DFT results

formula; case; theory; remark; minimum energy thermochemically required for the reaction at 0 K [eV]
gas-phase dissociative electron attachment e⁻ + AlCl(OMe) → AlCl + OCH3⁻; -; ωB97M-V//ωB97X-D3(BJ); not checked against measurements; 1.11
gas-phase ion-pair formation e⁻ + SeCl(NHMe) → Se(NHMe)⁺ + Cl⁻ + e⁻; -; PBE0-D3(BJ)//ωB97X-D3(BJ); not checked against measurements; 7.24
dissociative ionization of gaseous MoCl₄I into MoCl₃I + Cl⁺ + 2 e⁻ by electron impact; -; ωB97M-V//ωB97X-D3(BJ); not checked against measurements; 14.72
electron ionization of gaseous W(CO)₂ with neutral loss of W(CO) to leave CO⁺ and 2 free electrons; -; ωB97M-V//ωB97X-D3(BJ); "not checked against measurements; a ground state's spin is unsure"; 16.23
dissociative electron attachment to gas-phase HfCl(OH) yielding Cl⁻ and Hf(OH); -; B2GP-PLYP-D3(BJ)//ωB97X-D3(BJ); "not checked against measurements; the spin-orbit correction may lower a closed shell slightly too much"; 1.73
gas-phase ion-pair formation e⁻ + MoEtCl → MoCl⁻ + C2H5⁺ + e⁻; -; r2SCAN-D4//ωB97X-D3(BJ); "not checked against measurements; a ground state's spin is unsure"; 9.49
gas-phase dissociative ionization e⁻ + RhMeF2 → RhF2 + CH3⁺ + 2 e⁻; -; ωB97M-V//ωB97X-D3(BJ); not checked against measurements; 11.46
the gas-phase dissociative ionization e⁻ + HfMeCl2 → HfCl2 + CH3⁺ + 2 e⁻; -; r2SCAN-D4//ωB97X-D3(BJ); not checked against measurements; 13.34
electron-impact cracking of RuOI₂ gas to RuOI⁺ + I + 2e⁻; -; PBE0-D3(BJ)//ωB97X-D3(BJ); "not checked against measurements; a ground state's spin is unsure"; 11.37
SiH₃⁺ + As⁻ ion-pair channel in gas-phase electron–As(SiH₃) collisions; -; CCSD(T)//ωB97X-D3(BJ); not checked against measurements; 9.69
gas-phase dissociative ionization e⁻ + Mo(MeCp)(NO) → Mo(MeCp)⁺ + NO + 2 e⁻; -; ωB97M-V//ωB97X-D3(BJ); "not checked against measurements; a ground state's spin is unsure"; 8.76
the gas-phase dissociative ionization e⁻ + WOCl2 → WOCl + Cl⁺ + 2 e⁻; -; r2SCAN-D4//ωB97X-D3(BJ); "not checked against measurements; a ground state's spin is unsure"; 17.76
gas-phase dissociative electron attachment e⁻ + SeH(OiPr) → SeH⁻ + OiPr; -; B2GP-PLYP-D3(BJ)//ωB97X-D3(BJ); not checked against measurements; 0.14
dissociative ionization of gaseous NbFCl₄ into NbFCl₃ + Cl⁺ + 2 e⁻ by electron impact; -; r2SCAN-D4//ωB97X-D3(BJ); not checked against measurements; 16.35
electron ionization of gaseous CH₂FCH₂ with neutral loss of CH₂F to leave CH₂⁺ and 2 free electrons; parent molecule: 2-fluoroethyl radical; PBE0-D3(BJ)//ωB97X-D3(BJ); not checked against measurements; 14.73
e + AlH(OH)₂ → OH + AlH(OH)+ + 2e (dissociative ionization, gas phase); -; B2GP-PLYP-D3(BJ)//ωB97X-D3(BJ); not checked against measurements; 12.56
gas-phase dissociative ionization e⁻ + InMe3(OH2) → InMe3 + H2O⁺ + 2 e⁻; -; ωB97M-V//ωB97X-D3(BJ); not checked against measurements; 12.88
dissociative (e,2e) ionization of gas-phase Ru(NH₂) to NH₂⁺ and neutral Ru; -; PBE0-D3(BJ)//ωB97X-D3(BJ); "not checked against measurements; an atom's spin-orbit lowering may be too small"; 13.72
gas-phase ion-pair formation e⁻ + SnH3(SMe) → SnH2(SMe)⁺ + H⁻ + e⁻; -; PBE0-D3(BJ)//ωB97X-D3(BJ); not checked against measurements; 9.39
gas-phase dissociative ionization e⁻ + Cu(NH2)(acac) → Cu(NH2) + acac⁺ (rearranged) + 2 e⁻; acac: acetylacetonato; B2GP-PLYP-D3(BJ)//ωB97X-D3(BJ); not checked against measurements; 10.97
the gas-phase dissociative ionization e⁻ + GaH3(NMe3) → GaH3⁺ (as loosely held pieces) + NMe3 + 2 e⁻; -; ωB97M-V//ωB97X-D3(BJ); not checked against measurements; 11.30
the gas-phase dissociative electron attachment e⁻ + Si(GeH3)Cl3 → Si(GeH3)Cl2 + Cl⁻; -; r2SCAN-D4//ωB97X-D3(BJ); not checked against measurements; 0.91
MoF₅⁻ + H dissociation channel of electron attachment to an isolated MoHF₅ molecule; -; PBE0-D3(BJ)//ωB97X-D3(BJ); not checked against measurements; -2.09
Co(CO)(NO)⁻ + H₂O⁺ ion-pair channel of gas-phase Co(CO)(NO)(OH₂) under electron impact; -; PBE0-D3(BJ)//ωB97X-D3(BJ); not checked against measurements; 11.61